Computed values

Sc4AsS4 (space group I4/m, No. 87)
functional: r2SCAN meta-GGA
plasma energy ħω_p: 2.89 eV
vF,rms: 4.87 ×10⁵ m/s
ρ0 × λ: 29.1 ×10⁻¹⁶ Ω m²
smallest intraband plasma frequency: 2.74 eV
ħω_p (max): 3.19 eV
product of bulk resistivity and mean free path (ρ0λ) along the optimal axis: 25.1 ×10⁻¹⁶ Ω m²

InTi2N (space group R-3m, No. 166)
functional: r2SCAN meta-GGA
plasma energy ħω_p: 3.37 eV
vF,rms: 3.22 ×10⁵ m/s
ρ0 × λ: 16.7 ×10⁻¹⁶ Ω m²
smallest intraband plasma frequency: 3.26 eV
ħω_p (max): 3.58 eV
product of bulk resistivity and mean free path (ρ0λ) along the optimal axis: 14.5 ×10⁻¹⁶ Ω m²

AlCoY2 (space group P4/mmm, No. 123)
functional: r2SCAN meta-GGA
plasma energy ħω_p: 3.33 eV
vF,rms: 5.02 ×10⁵ m/s
ρ0 × λ: 23.0 ×10⁻¹⁶ Ω m²
smallest intraband plasma frequency: 1.50 eV
ħω_p (max): 3.94 eV
product of bulk resistivity and mean free path (ρ0λ) along the optimal axis: 16.6 ×10⁻¹⁶ Ω m²

Ru2VNb3 (space group Cmmm, No. 65)
functional: r2SCAN meta-GGA
plasma energy ħω_p: 4.40 eV
vF,rms: 5.26 ×10⁵ m/s
ρ0 × λ: 14.3 ×10⁻¹⁶ Ω m²
smallest intraband plasma frequency: 3.89 eV
ħω_p (max): 4.74 eV
product of bulk resistivity and mean free path (ρ0λ) along the optimal axis: 12.0 ×10⁻¹⁶ Ω m²

Ni2YEuGe4 (space group Amm2, No. 38)
functional: r2SCAN meta-GGA
plasma energy ħω_p: 3.41 eV
vF,rms: 3.92 ×10⁵ m/s
ρ0 × λ: 18.2 ×10⁻¹⁶ Ω m²
smallest intraband plasma frequency: 2.78 eV
ħω_p (max): 3.83 eV
product of bulk resistivity and mean free path (ρ0λ) along the optimal axis: 14.5 ×10⁻¹⁶ Ω m²

Ca4SiP (space group I41/amd)
functional: r2SCAN meta-GGA
plasma energy ħω_p: 2.53 eV
vF,rms: 4.03 ×10⁵ m/s
ρ0 × λ: 31.8 ×10⁻¹⁶ Ω m²
smallest intraband plasma frequency: 2.22 eV
ħω_p (max): 2.67 eV
product of bulk resistivity and mean free path (ρ0λ) along the optimal axis: 28.4 ×10⁻¹⁶ Ω m²

Ir2EuBa3O9 (space group C2/c, No. 15)
functional: r2SCAN meta-GGA
plasma energy ħω_p: 0.50 eV
vF,rms: 0.82 ×10⁵ m/s
ρ0 × λ: 177 ×10⁻¹⁶ Ω m²
smallest intraband plasma frequency: 0.40 eV
ħω_p (max): 0.60 eV
product of bulk resistivity and mean free path (ρ0λ) along the optimal axis: 129 ×10⁻¹⁶ Ω m²

Be6Cu6Ti (space group Immm, No. 71)
functional: r2SCAN meta-GGA
plasma energy ħω_p: 3.92 eV
vF,rms: 3.52 ×10⁵ m/s
ρ0 × λ: 12.9 ×10⁻¹⁶ Ω m²
smallest intraband plasma frequency: 3.78 eV
ħω_p (max): 4.07 eV
product of bulk resistivity and mean free path (ρ0λ) along the optimal axis: 12.7 ×10⁻¹⁶ Ω m²

Pd6AgAu (space group P4/mmm)
functional: r2SCAN meta-GGA
plasma energy ħω_p: 5.70 eV
vF,rms: 4.36 ×10⁵ m/s
ρ0 × λ: 8.38 ×10⁻¹⁶ Ω m²
smallest intraband plasma frequency: 5.49 eV
ħω_p (max): 5.80 eV
product of bulk resistivity and mean free path (ρ0λ) along the optimal axis: 8.27 ×10⁻¹⁶ Ω m²

Ni3CrCa2P4 (space group P-4m2, No. 115)
functional: r2SCAN meta-GGA
plasma energy ħω_p: 3.08 eV
vF,rms: 3.86 ×10⁵ m/s
ρ0 × λ: 24.6 ×10⁻¹⁶ Ω m²
smallest intraband plasma frequency: 1.91 eV
ħω_p (max): 3.53 eV
product of bulk resistivity and mean free path (ρ0λ) along the optimal axis: 19.6 ×10⁻¹⁶ Ω m²

Ta4AlC2S (space group P-6m2)
functional: r2SCAN meta-GGA
plasma energy ħω_p: 4.86 eV
vF,rms: 7.15 ×10⁵ m/s
ρ0 × λ: 15.5 ×10⁻¹⁶ Ω m²
smallest intraband plasma frequency: 2.03 eV
ħω_p (max): 5.77 eV
product of bulk resistivity and mean free path (ρ0λ) along the optimal axis: 11.2 ×10⁻¹⁶ Ω m²

MgAg2Al (space group P4/mmm)
functional: r2SCAN meta-GGA
plasma energy ħω_p: 7.26 eV
vF,rms: 12.7 ×10⁵ m/s
ρ0 × λ: 12.6 ×10⁻¹⁶ Ω m²
smallest intraband plasma frequency: 7.01 eV
ħω_p (max): 7.73 eV
product of bulk resistivity and mean free path (ρ0λ) along the optimal axis: 11.4 ×10⁻¹⁶ Ω m²

Mg2Ni3Zn (space group R-3m)
functional: r2SCAN meta-GGA
plasma energy ħω_p: 4.46 eV
vF,rms: 3.74 ×10⁵ m/s
ρ0 × λ: 10.0 ×10⁻¹⁶ Ω m²
smallest intraband plasma frequency: 3.91 eV
ħω_p (max): 5.41 eV
product of bulk resistivity and mean free path (ρ0λ) along the optimal axis: 7.32 ×10⁻¹⁶ Ω m²

Bi2AuAgBa (space group P21/m, No. 11)
functional: r2SCAN+rVV10
plasma energy ħω_p: 3.93 eV
vF,rms: 7.07 ×10⁵ m/s
ρ0 × λ: 24.6 ×10⁻¹⁶ Ω m²
smallest intraband plasma frequency: 2.19 eV
ħω_p (max): 4.57 eV
product of bulk resistivity and mean free path (ρ0λ) along the optimal axis: 18.5 ×10⁻¹⁶ Ω m²

Au2Pd2Mg (space group C2/m, No. 12)
functional: r2SCAN meta-GGA
plasma energy ħω_p: 5.37 eV
vF,rms: 7.62 ×10⁵ m/s
ρ0 × λ: 13.4 ×10⁻¹⁶ Ω m²
smallest intraband plasma frequency: 4.64 eV
ħω_p (max): 6.09 eV
product of bulk resistivity and mean free path (ρ0λ) along the optimal axis: 10.8 ×10⁻¹⁶ Ω m²

Ga3Ru2Sr (space group Cmcm, No. 63)
functional: r2SCAN meta-GGA
plasma energy ħω_p: 3.28 eV
vF,rms: 3.80 ×10⁵ m/s
ρ0 × λ: 19.4 ×10⁻¹⁶ Ω m²
smallest intraband plasma frequency: 2.34 eV
ħω_p (max): 3.94 eV
product of bulk resistivity and mean free path (ρ0λ) along the optimal axis: 13.3 ×10⁻¹⁶ Ω m²

Ga4Mn2Hf3 (space group C2/m, No. 12)
functional: r2SCAN meta-GGA
plasma energy ħω_p: 2.00 eV
vF,rms: 2.40 ×10⁵ m/s
ρ0 × λ: 31.6 ×10⁻¹⁶ Ω m²
smallest intraband plasma frequency: 1.76 eV
ħω_p (max): 2.38 eV
product of bulk resistivity and mean free path (ρ0λ) along the optimal axis: 22.8 ×10⁻¹⁶ Ω m²

FeLu2B6 (space group Pbam, No. 55)
functional: r2SCAN meta-GGA
plasma energy ħω_p: 1.83 eV
vF,rms: 3.04 ×10⁵ m/s
ρ0 × λ: 48.4 ×10⁻¹⁶ Ω m²
smallest intraband plasma frequency: 1.54 eV
ħω_p (max): 2.00 eV
product of bulk resistivity and mean free path (ρ0λ) along the optimal axis: 41.1 ×10⁻¹⁶ Ω m²

Ni7PdSi8 (space group P-1)
functional: r2SCAN meta-GGA
plasma energy ħω_p: 4.67 eV
vF,rms: 6.36 ×10⁵ m/s
ρ0 × λ: 15.2 ×10⁻¹⁶ Ω m²
smallest intraband plasma frequency: 4.29 eV
ħω_p (max): 4.85 eV
product of bulk resistivity and mean free path (ρ0λ) along the optimal axis: 13.8 ×10⁻¹⁶ Ω m²

CoFe8Zr3 (space group R3m, No. 160)
functional: r2SCAN meta-GGA
plasma energy ħω_p: 2.53 eV
vF,rms: 2.13 ×10⁵ m/s
ρ0 × λ: 19.2 ×10⁻¹⁶ Ω m²
smallest intraband plasma frequency: 2.17 eV
ħω_p (max): 2.69 eV
product of bulk resistivity and mean free path (ρ0λ) along the optimal axis: 17.8 ×10⁻¹⁶ Ω m²

CoWP (space group P-62m, No. 189)
functional: r2SCAN meta-GGA
plasma energy ħω_p: 2.35 eV
vF,rms: 1.91 ×10⁵ m/s
ρ0 × λ: 18.3 ×10⁻¹⁶ Ω m²
smallest intraband plasma frequency: 2.29 eV
ħω_p (max): 2.38 eV
product of bulk resistivity and mean free path (ρ0λ) along the optimal axis: 17.6 ×10⁻¹⁶ Ω m²

Bi3ScO7 (space group C2221)
functional: r2SCAN meta-GGA
plasma energy ħω_p: 0.56 eV
vF,rms: 1.78 ×10⁵ m/s
ρ0 × λ: 300 ×10⁻¹⁶ Ω m²
smallest intraband plasma frequency: 0.29 eV
ħω_p (max): 0.80 eV
product of bulk resistivity and mean free path (ρ0λ) along the optimal axis: 163 ×10⁻¹⁶ Ω m²

Cu5Sb (space group Cmmm, No. 65)
functional: r2SCAN meta-GGA
plasma energy ħω_p: 7.28 eV
vF,rms: 9.63 ×10⁵ m/s
ρ0 × λ: 9.24 ×10⁻¹⁶ Ω m²
smallest intraband plasma frequency: 6.91 eV
ħω_p (max): 7.54 eV
product of bulk resistivity and mean free path (ρ0λ) along the optimal axis: 8.86 ×10⁻¹⁶ Ω m²

Sn5Au (space group Cmmm, No. 65)
functional: r2SCAN meta-GGA
plasma energy ħω_p: 8.22 eV
vF,rms: 11.8 ×10⁵ m/s
ρ0 × λ: 9.04 ×10⁻¹⁶ Ω m²
smallest intraband plasma frequency: 6.99 eV
ħω_p (max): 9.20 eV
product of bulk resistivity and mean free path (ρ0λ) along the optimal axis: 7.36 ×10⁻¹⁶ Ω m²